Simulation summary

harmonic transition-state theory on rev-vdW-DF2 gives *CH₃NC(CH₃)NCH₂ + *O → *CH₃NC(CH₃)NCH + *OH on Ru(10-11) (remark: this method missed its lab check on barriers) a log10 of the forward rate constant in s⁻¹ at 200 °C, per site at unit coverages of 0.3, a log10 of the forward rate constant in s⁻¹ at 300 °C, per site at unit coverages of 2.6, a log10 of the forward rate constant in s⁻¹ at 400 °C, per site at unit coverages of 4.2 and a log10 of the backward rate constant in site⁻¹ s⁻¹ at 300 °C and unit coverages of 3.0.
harmonic transition-state theory on rev-vdW-DF2 predicts that the reaction Mo(Cp)* → Mo* + (Cp)* on Mo(321) (remark: this method missed its lab check on barriers) has a log10 of the forward rate constant in s⁻¹ at 200 °C of 8.7, a log10 of the forward rate constant in s⁻¹ at 300 °C of 9.4, a log10 of the forward rate constant in s⁻¹ at 400 °C of 10.0 and a log10 of the backward rate constant in site⁻¹ s⁻¹ at 300 °C and unit coverages of 8.2.